DFT results

BaIrGa4 (Pmma) by DFT (r2SCAN) => real relative permittivity (n² − k²) at 633 nm 4.0, imaginary part of the relative permittivity at 633 nm 18
HfAs2 (P4/nmm) by DFT (r2SCAN) => real relative permittivity (n² − k²) at 633 nm 7.8, imaginary part of the relative permittivity at 633 nm 21
Cu2 La1 Si2 (#139) by DFT (r2SCAN) => real relative permittivity (n² − k²) at 633 nm 2.1, imaginary part of the relative permittivity at 633 nm 17
Au2 Hf1 Pd1 (#59) by DFT (r2SCAN) => real relative permittivity (n² − k²) at 633 nm 4.3, imaginary part of the relative permittivity at 633 nm 12
La6 Mg23 Sb1 (#225) by DFT (r2SCAN) => real relative permittivity (n² − k²) at 633 nm -13, imaginary part of the relative permittivity at 633 nm 20
AgAuZn2 (Fm-3m) by DFT (r2SCAN) => real relative permittivity (n² − k²) at 633 nm -14, imaginary part of the relative permittivity at 633 nm 2.0
Cu3 Pd4 Ta1 (#139) by DFT (r2SCAN) => real relative permittivity (n² − k²) at 633 nm 5.8, imaginary part of the relative permittivity at 633 nm 37
Ba1 Mg1 Si2 Zn2 (#164) by DFT (r2SCAN) => real relative permittivity (n² − k²) at 633 nm 18, imaginary part of the relative permittivity at 633 nm 18
Mg6Pt2Ga (Immm) by DFT (r2SCAN) => real relative permittivity (n² − k²) at 633 nm -18, imaginary part of the relative permittivity at 633 nm 16
Pd9 Sn1 Ti2 (#123) by DFT (r2SCAN) => real relative permittivity (n² − k²) at 633 nm -1.6, imaginary part of the relative permittivity at 633 nm 43
Cr3Si-type trimolybdenum silicide by DFT (r2SCAN) => real relative permittivity (n² − k²) at 633 nm 7.1, imaginary part of the relative permittivity at 633 nm 33
YPd4Ga8 (I4/mmm) by DFT (r2SCAN) => real relative permittivity (n² − k²) at 633 nm -4.9, imaginary part of the relative permittivity at 633 nm 28